First-principles data

At the r²SCAN level, a Zn atom (bonded to 5 O; 2.68 Å from the defect) at interstitial H (charge -1; as a hydroxyl; nearest metals Zn at 2.5 Å, Ga at 2.6 Å, Ga at 2.6 Å, Zn at 2.7 Å and In at 3.0 Å) in InGaZnO4 with an amorphous structure (remark: not checked against measurements; a learned potential made the glass; it may ionize in a larger cell; metals trap two of the electrons, and in HSE06 such forms are almost never as stable as charge +1; includes a lasting rearrangement of the glass; without the cell's charged background, about 0.2 eV higher per unit of positive charge; with the core hole its sign may differ) shows a ΔEB(Zn 1s, initial state) with respect to the pristine-film Zn average of -0.20 eV and a defect-induced initial-state shift in the Zn 1s binding energy of the same atom of 0.22 eV.